Compound	Symmetry	Case	Method	Remark	Computed band gap [eV]
TaHfSe₂Te₂	Cm	-	r2SCAN+D3(BJ)	-	0.00
Sc3RhCo2Ge3	Amm2	(010) surface, 5.5 Å film	HSE	-	0.00
SnVHf₂Se₈	P2/m	nanosheet, 1 layer thick	HSE06+D3(BJ)	not the ground state; doubtful: the cells may differ in a second way, such as a distortion that only some of them made, so their differences needn't come from the stated change	0.50
Sn₂HfS₆	P3̄1m	nanosheet, thickness of 3 layers	HSE06+D3	-	1.92
IrRu₃	P6₃/mmc	-	HSE	-	0.00
Mg4Ag2Au4InHg	P2/m	-	r2SCAN+SOC	-	0.00
SrBaSi	F4̄3m	-	LDA	-	0.52
niobium oxide dibromide	P1̄	-	HSE12s	-	1.78
Ti6In2N	P-3m1	(10-10) surface, 20.4 Å film	r2SCAN+D3(BJ)-ATM	-	0.00
Ni₃GeTe₂	P6₃/mmc	nanosheet, thickness of 2 layers	rVV10	-	0.00
ReZnPb₂O₆	I4/m	-	GGA-PBEsol	-	0.00
AlPd₂Y₂	P4/mbm	-	SCAN+rVV10	-	0.00